Computed values

Calculations on Sn5GeSi2C2 in Cm with DFT (LDA) yield a formation energy of 0.54 eV atom⁻¹. With DFT-HSE06, we obtain for Bi4O4TeSe in Cmmm (remark: doubtful: it includes the strain energy of another functional's geometry) a formation energy of -0.89 eV atom⁻¹. Calculations on Zn2P2Se5S in P1 with r2SCAN+D3(BJ) yield a formation energy of -0.41 eV atom⁻¹. Calculations on Ba2ScAgO4 in P4/mmm with DFT-HSE06 yield a formation energy of -2.60 eV atom⁻¹. With r2SCAN+rVV10, we obtain for NaAgIn2S4 in I-4 a formation energy of -0.85 eV atom⁻¹. With DFT-r2SCAN, we obtain for HfCoGe in P4/nmm a formation energy of -0.59 eV atom⁻¹. Calculations on WRuIrRh in Pmmm with r2SCAN+rVV10 yield a formation energy of -0.24 eV atom⁻¹. With vdW-DF-cx, we obtain for ZrCuPdAu in Pmmm a formation energy of -0.27 eV atom⁻¹. Calculations on Cs2MnF2Cl4 in I4/mmm with r2SCAN+rVV10 yield a formation energy of -2.24 eV atom⁻¹. Calculations on HfTi3C2 in Pm with DFT-PBEsol yield a formation energy of -0.69 eV atom⁻¹. Calculations on Sr3Ga2As4 in C2/m with DFT-r2SCAN (remark: doubtful: it includes the strain energy of another functional's geometry) yield a formation energy of -0.99 eV atom⁻¹. With MACE-MPA-0 (machine-learned potential), we obtain for B7N5As2 in I-4m2 (remark: doubtful: it relaxed to a cell whose proportions differ from the given one's by over 8%) a formation energy of -0.46 eV atom⁻¹.